Calculated properties

ordered CdS0.75Se0.25 (P-4m2), neutral vacancy on the cadmium sublattice (V_Cd) (next to 2 S and 2 Se), 32-atom simulation cell, with respect to the elemental phases by HSE06 (remark: doubtful: it includes the strain energy of another functional's geometry) => energy of formation 4.68 eV